Simulation summary

crystal	system	theory	remark	vertical emission energy if radiative (electron capture at charge +3) [eV]
monoclinic hafnium oxide	nitrogen dopant on an oxygen site, on O bonded to 3 Hf at 2.08 Å on average, magnetization 0 μB per cell at charge +3 and 1 μB per cell at charge +2, not the lowest-energy form at charge +2	DD-r²SCAN	one charge is never the lowest (negative U); a lower electronic state was found; such values missed their lab check	0.66